DFT results

Task: estimate the DFT (r2SCAN) result for P at the Σ11 (113)[1-10] symmetric tilt grain boundary in bcc Mo (preferred interstitial site, areal solute density 1/0.99 nm⁻²) (remark: this method missed its lab check).
Answer: segregation energy from a substitutional site in bulk Mo (negative if bound) -1.89 eV